Computed values

When O on C's site next to a vacancy of Si in 4H-SiC (space group P63mc) (4H polytype, charge +1, spin 3/2, on the hexagonal site of C and the quasi-cubic site of Si, about Cs symmetry) is calculated with DD-PBE0 on HSE06 geometries (remark: such values missed their lab check; a state with opposed spins is lower; not HSE06's ground state; not corrected for spin contamination; values under 150 MHz may be the supercell's), the axial ZFS DSS from the spin-spin interaction alone is 1296 MHz and the absolute value of the rhombic ZFS parameter E (spin-spin part) is 1 MHz. When substitutional chlorine in diamond (C) (spin-3/2 center with charge 0 and roughly C_2v symmetry) is calculated with DD-PBE0 on HSE06 geometries (remark: such values missed their lab check; the ground state is unsure; not corrected for spin contamination), the axial ZFS DSS from the spin-spin interaction alone is 1414 MHz and the absolute value of the rhombic ZFS parameter E (spin-spin part) is 277 MHz.